DFT results

amorphous In-Zn oxide (In:Zn = 1:3), O atom (bonded to 1 In and 3 Zn; 3.51 Å from the defect) (the lower in coupling of 2 such) at an O vacancy (charge +2; the missing O was bonded to 2 In and 2 Zn; nearest metals Zn at 1.8 Å, Zn at 2.4 Å, In at 2.6 Å, Zn at 2.6 Å and In at 2.7 Å)
functional: LAK on r²SCAN geometries
remark: such values missed their lab check; a learned potential made the glass
¹⁷O quadrupole coupling C_Q (eQV_zz/h): -2.21 MHz

reduced-density amorphous InGaZnO4 (ρ = 5.24 g cm⁻³), O atom (neighbours Ga at 1.75 Å (which has 3 O), Ga at 1.90 Å (4 O), Zn at 1.96 Å (4 O); 2.95 Å from the defect) at an O vacancy (charge +2; the missing O was bonded to 2 In and 1 Ga; nearest metals In at 2.4 Å, Ga at 2.5 Å, In at 2.6 Å, Ga at 3.2 Å and In at 3.4 Å)
functional: LAK on r²SCAN geometries
remark: such values missed their lab check; a learned potential made the glass
¹⁷O quadrupole coupling C_Q (eQV_zz/h): -4.89 MHz
electric field gradient asymmetry parameter: 0.65

a-InZnO (In:Zn = 1:2), O atom (bonded to 3 In and 1 Zn at 1.99 to 2.17 Å), quenched sample no. 1, free of defects
functional: r²SCAN with semicore states
remark: such values missed their lab check; a learned potential made the glass
¹⁷O quadrupole coupling C_Q (eQV_zz/h): 2.15 MHz

a-InZnO (In:Zn = 5:1), O atom (bonded to 1 In and 3 Zn; 3.57 Å from the defect) at an O vacancy (charge 0; the missing O was bonded to 1 In and 2 Zn; nearest metals In at 1.7 Å, Zn at 1.7 Å, Zn at 2.6 Å, In at 3.5 Å and In at 3.6 Å)
functional: r2SCAN
remark: such values missed their lab check; a learned potential made the glass
¹⁷O quadrupole coupling C_Q (eQV_zz/h): -3.13 MHz
electric field gradient asymmetry parameter: 0.42

a-In–Ga–Zn–O with cation ratio In:Ga:Zn = 1:1:4, O atom (bonded to 1 In and 3 Zn; 2.95 Å from the defect) at an O vacancy (charge 0; the missing O was bonded to 4 Zn; nearest metals Zn at 1.7 Å, Zn at 1.9 Å, Zn at 1.9 Å, Zn at 3.0 Å and In at 3.4 Å)
functional: HSE06 on r²SCAN geometries
remark: such values missed their lab check; a learned potential made the glass
¹⁷O quadrupole coupling C_Q (eQV_zz/h): 1.63 MHz

a-InGaO (In:Ga = 1:1), O atom (bonded to 1 In and 2 Ga; 3.93 Å from the defect) at an O vacancy holding one H (charge +1; as H on metal; the missing O was bonded to 1 In and 2 Ga; nearest metals Ga at 1.8 Å, Ga at 2.2 Å, In at 2.5 Å, Ga at 2.8 Å and In at 3.6 Å)
functional: r2SCAN
remark: such values missed their lab check; a learned potential made the glass
¹⁷O quadrupole coupling C_Q (eQV_zz/h): 6.15 MHz
electric field gradient asymmetry parameter: 0.47

amorphous In-Ga-Zn oxide (In:Ga:Zn = 5:1:6), O atom (bonded to 1 In and 3 Zn; 2.65 Å from the defect) at an O vacancy (charge +2; the missing O was bonded to 1 In and 3 Zn; nearest metals Zn at 1.8 Å, Zn at 2.4 Å, Zn at 2.5 Å, Zn at 2.9 Å and In at 3.2 Å)
functional: HSE06 on r²SCAN geometries
remark: such values missed their lab check; a learned potential made the glass
¹⁷O quadrupole coupling C_Q (eQV_zz/h): -0.56 MHz

a-InGaO (In:Ga = 3:1), O atom (bonded to 1 In and 2 Ga; 2.84 Å from the defect) at an O vacancy holding one H (charge +1; as H on metal; the missing O was bonded to 3 In and 1 Ga; nearest metals Ga at 1.7 Å, In at 2.2 Å, In at 2.5 Å, Ga at 3.3 Å and In at 3.4 Å)
functional: LAK on r²SCAN geometries
remark: such values missed their lab check; a learned potential made the glass
¹⁷O quadrupole coupling C_Q (eQV_zz/h): 5.14 MHz

glassy In2O3, O atom (bonded to 3 In; 2.44 Å from the defect) at interstitial H (charge -1; as H on metal; nearest metals In at 1.9 Å, In at 1.9 Å, In at 2.6 Å, In at 2.6 Å and In at 3.8 Å)
functional: r2SCAN
remark: such values missed their lab check; a learned potential made the glass; usually not the lowest form at this charge
¹⁷O quadrupole coupling C_Q (eQV_zz/h): 6.02 MHz
electric field gradient asymmetry parameter: 0.26

amorphous Ga-Zn oxide (Ga:Zn = 1:5), O atom (bonded to 4 Zn at 1.89 to 2.10 Å), defect-free, quenched sample 1
functional: r2SCAN
remark: such values missed their lab check; a learned potential made the glass; the sign means little, as η is near 1
¹⁷O quadrupole coupling C_Q (eQV_zz/h): -2.51 MHz
electric field gradient asymmetry parameter: 0.98

a-GaZnO (Ga:Zn = 1:1), O atom (bonded to 1 Ga and 2 Zn; 2.52 Å from the defect) at an O vacancy holding two H (charge +2; as one H on metal and a hydroxyl; the missing O was bonded to 2 Ga and 1 Zn; nearest metals Ga at 1.7 Å, Ga at 2.1 Å, Zn at 2.2 Å, Zn at 3.3 Å and Zn at 3.5 Å)
functional: LAK on r²SCAN geometries
remark: such values missed their lab check; a learned potential made the glass
¹⁷O quadrupole coupling C_Q (eQV_zz/h): 4.27 MHz

a-In–Ga–Zn–O with cation ratio In:Ga:Zn = 3:1:2, O atom (bonded to 1 Ga and 2 Zn; 3.00 Å from the defect) at an O vacancy holding one H (charge -1; as H on metal; the missing O was bonded to 2 In and 2 Zn; nearest metals In at 1.3 Å, In at 1.7 Å, In at 2.8 Å, Zn at 3.8 Å and Ga at 3.8 Å)
functional: r2SCAN
remark: such values missed their lab check; a learned potential made the glass; metals trap two of the electrons, and in HSE06 such forms are almost never as stable as charge +1; the sign means little, as η is near 1
¹⁷O quadrupole coupling C_Q (eQV_zz/h): 4.63 MHz
electric field gradient asymmetry parameter: 0.95

amorphous In-Ga-Zn oxide (In:Ga:Zn = 1:3:6), O atom (bonded to 1 In, 2 Ga and 1 Zn; 3.65 Å from the defect) at an O vacancy (charge +2; the missing O was bonded to 1 Ga and 3 Zn; nearest metals Zn at 2.1 Å, Zn at 2.4 Å, Ga at 2.5 Å, Ga at 2.9 Å and Zn at 3.2 Å)
functional: HSE06 on r²SCAN geometries
remark: such values missed their lab check; a learned potential made the glass; the structure isn't a minimum in HSE06; includes a lasting rearrangement of the glass
¹⁷O quadrupole coupling C_Q (eQV_zz/h): -3.70 MHz

a-InZnO (In:Zn = 1:5), O atom (bonded to 1 In and 3 Zn; 3.55 Å from the defect) at interstitial H (charge +1; as a hydroxyl; nearest metals Zn at 2.4 Å, Zn at 2.4 Å, Zn at 2.6 Å, Zn at 2.7 Å and Zn at 2.7 Å)
functional: HSE06 on r²SCAN geometries
remark: such values missed their lab check; a learned potential made the glass
¹⁷O quadrupole coupling C_Q (eQV_zz/h): 1.78 MHz

amorphous Ga2O3, O atom (bonded to 3 Ga; 3.32 Å from the defect) at interstitial H (charge -1; as a hydroxyl; nearest metals Ga at 2.4 Å, Ga at 2.7 Å, Ga at 3.6 Å, Ga at 3.7 Å and Ga at 3.7 Å)
functional: HSE06 on r²SCAN geometries
remark: such values missed their lab check; a learned potential made the glass; metals trap two of the electrons, and in HSE06 such forms are almost never as stable as charge +1
¹⁷O quadrupole coupling C_Q (eQV_zz/h): 5.64 MHz

amorphous In-Ga-Zn oxide (In:Ga:Zn = 4:2:3), O atom (bonded to 3 In and 1 Ga; 3.03 Å from the defect) at an O vacancy (charge 0; the missing O was bonded to 3 In and 1 Zn; nearest metals In at 1.9 Å, In at 2.2 Å, Zn at 2.3 Å, In at 2.3 Å and Zn at 3.2 Å)
functional: HSE06 on r²SCAN geometries
remark: such values missed their lab check; a learned potential made the glass; it may ionize in a larger cell
¹⁷O quadrupole coupling C_Q (eQV_zz/h): 2.41 MHz

a-In–Ga–Zn–O with cation ratio In:Ga:Zn = 3:2:1, O atom (bonded to 1 In, 1 Ga and 1 Zn; 3.23 Å from the defect) at interstitial H (charge +1; as a hydroxyl; nearest metals Ga at 2.4 Å, Zn at 2.5 Å, Ga at 3.1 Å, In at 3.2 Å and Zn at 3.7 Å)
functional: r2SCAN
remark: such values missed their lab check; a learned potential made the glass
¹⁷O quadrupole coupling C_Q (eQV_zz/h): -3.25 MHz
electric field gradient asymmetry parameter: 0.60

amorphous In-Ga-Zn oxide (In:Ga:Zn = 2:1:1), O atom (bonded to 4 In; 2.61 Å from the defect) at an O vacancy holding one H (charge -1; as H on metal; the missing O was bonded to 3 In and 1 Ga; nearest metals In at 1.8 Å, In at 2.4 Å, Ga at 2.6 Å, In at 3.5 Å and In at 3.6 Å)
functional: LAK on r²SCAN geometries
remark: such values missed their lab check; a learned potential made the glass; it may ionize in a larger cell; metals trap two of the electrons, and in HSE06 such forms are almost never as stable as charge +1; includes a lasting rearrangement of the glass
¹⁷O quadrupole coupling C_Q (eQV_zz/h): 2.63 MHz

amorphous In-Ga-Zn oxide (In:Ga:Zn = 10:1:1), O atom (bonded to 4 In at 2.09 to 2.26 Å), defect-free, quenched sample 1
functional: LAK on r²SCAN geometries
remark: such values missed their lab check; a learned potential made the glass
¹⁷O quadrupole coupling C_Q (eQV_zz/h): -1.89 MHz

amorphous In-Ga-Zn oxide (In:Ga:Zn = 1:2:1), O atom (bonded to 1 In, 1 Ga and 1 Zn; to 2 In, 1 Ga and 1 Zn without the defect; 3.67 Å from the defect) at interstitial H (charge -1; as a hydroxyl; nearest metals In at 2.6 Å, Ga at 2.6 Å, In at 2.6 Å, Ga at 2.9 Å and Ga at 3.3 Å)
functional: HSE06 on r²SCAN geometries
remark: such values missed their lab check; a learned potential made the glass; metals trap two of the electrons, and in HSE06 such forms are almost never as stable as charge +1; includes a lasting rearrangement of the glass; the sign means little, as η is near 1
¹⁷O quadrupole coupling C_Q (eQV_zz/h): 4.15 MHz

a-In–Ga–Zn–O with cation ratio In:Ga:Zn = 2:3:1, O atom (bonded to 3 In and 1 Ga; 3.33 Å from the defect) at interstitial H (charge +1; as a hydroxyl; nearest metals Ga at 2.4 Å, Ga at 2.7 Å, In at 2.7 Å, Zn at 2.8 Å and Ga at 2.9 Å)
functional: HSE06 on r²SCAN geometries
remark: such values missed their lab check; a learned potential made the glass
¹⁷O quadrupole coupling C_Q (eQV_zz/h): -2.15 MHz

a-InZnO (In:Zn = 1:1), O atom (bonded to 3 In and 1 Zn; to 4 In without the defect; 2.44 Å from the defect) at an O vacancy holding two H (charge 0; as two H on metals; the missing O was bonded to 4 In; nearest metals In at 2.1 Å, In at 2.1 Å, In at 2.3 Å, In at 2.5 Å and In at 3.5 Å)
functional: LAK on r²SCAN geometries
remark: such values missed their lab check; a learned potential made the glass; includes a lasting rearrangement of the glass
¹⁷O quadrupole coupling C_Q (eQV_zz/h): 2.44 MHz

a-In–Ga–Zn–O with cation ratio In:Ga:Zn = 2:1:2, O atom (bonded to 2 In and 1 Ga; to 2 In, 1 Ga and 1 Zn without the defect; 2.34 Å from the defect) at an O vacancy holding one H (charge -1; as H on metal; the missing O was bonded to 2 In, 1 Ga and 1 Zn; nearest metals Zn at 1.9 Å, In at 2.0 Å, In at 2.5 Å, Ga at 2.6 Å and Zn at 3.2 Å)
functional: r2SCAN
remark: such values missed their lab check; a learned potential made the glass; metals trap two of the electrons, and in HSE06 such forms are almost never as stable as charge +1
¹⁷O quadrupole coupling C_Q (eQV_zz/h): 4.52 MHz
electric field gradient asymmetry parameter: 0.62

amorphous In-Zn oxide (In:Zn = 2:1), O atom (bonded to 3 In and 1 Zn at 1.97 to 2.27 Å), defect-free, quenched sample 2
functional: HSE06 on r²SCAN geometries
remark: such values missed their lab check; a learned potential made the glass; the sign means little, as η is near 1
¹⁷O quadrupole coupling C_Q (eQV_zz/h): -2.30 MHz

a-In–Ga–Zn–O with cation ratio In:Ga:Zn = 4:1:1, O atom (bonded to 3 In; 3.53 Å from the defect) at an O vacancy (charge +2; the missing O was bonded to 3 In and 1 Ga; nearest metals Ga at 2.1 Å, In at 2.5 Å, In at 2.5 Å, In at 2.6 Å and Zn at 2.8 Å)
functional: HSE06 on r²SCAN geometries
remark: such values missed their lab check; a learned potential made the glass
¹⁷O quadrupole coupling C_Q (eQV_zz/h): 3.16 MHz

a-In–Ga–Zn–O with cation ratio In:Ga:Zn = 1:1:2, O atom (bonded to 1 In and 2 Zn; to 1 In and 3 Zn without the defect; 2.52 Å from the defect) at an O vacancy holding one H (charge +1; as H on metal; the missing O was bonded to 2 In and 2 Zn; nearest metals In at 1.9 Å, Zn at 2.5 Å, In at 2.6 Å, Zn at 3.0 Å and Zn at 3.4 Å)
functional: HSE06 on r²SCAN geometries
remark: such values missed their lab check; a learned potential made the glass
¹⁷O quadrupole coupling C_Q (eQV_zz/h): 3.92 MHz

amorphous In-Ga oxide (In:Ga = 2:1), O atom (bonded to 2 In and 1 Ga; 2.90 Å from the defect) at an O vacancy holding one H (charge +1; as H on metal; the missing O was bonded to 2 In and 1 Ga; nearest metals In at 1.9 Å, In at 2.1 Å, Ga at 2.6 Å, Ga at 3.1 Å and Ga at 3.3 Å)
functional: HSE06 on r²SCAN geometries
remark: such values missed their lab check; a learned potential made the glass
¹⁷O quadrupole coupling C_Q (eQV_zz/h): 5.47 MHz